| compound | space group | system | theory | result |
|---|---|---|---|---|
| Ti₂AlN MAX phase | - | substitutional Li impurity at the Al site, 1 out of 8 | r²SCAN | substitutional energy 1.72 eV |
| (11-20) HfPdNiAl surface | P-6m2, no. 187 | 8.3 Å thick film | r²SCAN | work function 4.42 eV |
| Ga₆PAs₂Sb₃ | Cm, no. 8 | neutral Sb interstitial, supercell size: 36 atoms | r²SCAN | greatest distance moved by any host atom 0.930 Å |
| Nb4CoIr3Pb4 | P-43m | - | MS2 | formation energy from the elements -0.13 eV/atom |
| (001) SnZnO₂ surface | P-1, no. 2 | 4.4 Å thick film | PBEsol | E_vac − E_CBM 3.16 eV |
| Ru₃PtPd₂Si₃ | Pm, no. 6 | - | r2SCAN+SOC | electronic density of states near the Fermi level (within about 0.4 eV) 0.642 states/eV per atom |
| Li₂MgGeTe₄ | I-4, no. 82 | substitutional Sb impurity at the Te site, 1 out of 16 | r²SCAN | substitutional energy 1.74 eV |
| TiIrAu | - | (100)-cut slab, approximately 13 Å thick, indexed in the ordered unit cell, with Cu on the outermost Au sites | HSE06 | electronic density of states near the Fermi level (within about 0.2 eV) 0.500 states/eV per atom |